DFT results

According to r²SCAN+rVV10, Hf–Pb–Si–O glass (23.6 at.% Hf, 9.1 at.% Pb, 3.6 at.% Si and 63.6 at.% O) (remark: a learned potential made the glass) has a mean Born charge of Hf of 4.92 e, a mean Born charge of O of -2.45 e, a mean Born charge of Pb of 3.02 e and a mean Born charge of Si of 3.55 e.